Calculated properties

We ran r2SCAN+rVV10 on amorphous Hf70Al30 oxide (remark: a learned potential made the glass; this method failed its lab check; its conductivities tend to be low) and found that its κ_AF at 600 K is 1.03 W/m-K.
When glassy HfOxNy (O:N = 51:49) is calculated with r2SCAN+rVV10 (remark: a learned potential made the glass), the mean Born effective charge of hafnium is 4.91 e, the mean Born effective charge of nitrogen is -3.36 e and the mean Born effective charge of oxygen is -2.76 e.
When glassy In0.8Zn0.2O1.4 is calculated with r2SCAN+rVV10 (remark: a learned potential made the glass), the optical dielectric constant is 4.56 and the ε_s is 15.0.
When glassy In0.46Ge0.22Sn0.19Zn0.13O1.64 is calculated with r2SCAN+rVV10 (remark: a learned potential made the glass), the phonon heat capacity C_v(500 K) in the harmonic approximation is 0.467 J g⁻¹ K⁻¹ and the phonon heat capacity C_v(600 K) in the harmonic approximation is 0.482 J g⁻¹ K⁻¹.